First-principles data

DFT-r2SCAN predicts that NaH2PO4·H2O (Pna2_1) has a bulk modulus K of 35 GPa. DFT-r2SCAN predicts that Cu2Pd3W (P4/mmm) has an elastic modulus c11 of 330 GPa, an elastic modulus c12 of 115 GPa, an elastic modulus c13 of 174 GPa, an elastic modulus c33 of 229 GPa, an elastic modulus c44 of 117 GPa and an elastic modulus c66 of 59.9 GPa. DFT-r2SCAN predicts that SnAg3 (Pmm2) has a ⟨q_Bader⟩(Ag) of -0.08 e and a ⟨q_Bader⟩(Sn) of 0.23 e. r2SCAN+rVV10 predicts that KTlPaI6 (P-31c) has a K 3p orbital occupancy per atom of 6.0, a potassium 3p band centre (filled states only, valence band top at zero) of -14.02 eV, a Tl 6s orbital occupancy per atom of 2.0, a thallium 6s band centre (filled states only, valence band top at zero) of -5.06 eV, a Tl 6p orbital occupancy per atom of 0.9 and a Pa 6d orbital occupancy per atom of 2.4. r2SCAN shifted to the HSE06 gap predicts that Fr3B12H12Br (R-3m) has a static index of refraction (electronic only) of 1.77, an ε_inf of 3.13, a refractive index n (λ = 589 nm) of 1.80, a zero-frequency electronic birefringence Δn(0) of 0.003, an optical birefringence at 589 nm of 0.004 and an Abbe no. of 42. DFT-r2SCAN gives Co2NbB4 (Immm) a g(EF) of 0.24 per eV per atom. r2SCAN shifted to the HSE06 gap predicts that TaNpRbO6 (Imma) has a static index of refraction (electronic only) of 2.03, an ε_inf of 4.13, a refractive index n (λ = 589 nm) of 2.10, a zero-frequency electronic birefringence Δn(0) of 0.021, an optical birefringence at 589 nm of 0.024 and an Abbe no. of 19. DFT-r2SCAN predicts that Hf3TiC2Sb2 (P3m1) has a volume per atom of 16.7 Å3/atom.